Computed values

According to LDA, Ta2NbWSe8 [Pmm2, orthorhombic] (remark: doubtful: it includes the strain energy of another functional's geometry) has a formation energy per atom of -0.76 eV atom⁻¹.

According to PET-OMat-S (machine-learned potential), ZrFeCoGa [F-43m, cubic] has a formation energy per atom of -0.35 eV atom⁻¹.